Calculated properties

According to PET-OMat-S (machine-learned potential), AlBNP (P3m1) (at 5 GPa) has an average volume per atom of 11.3 Å³/atom.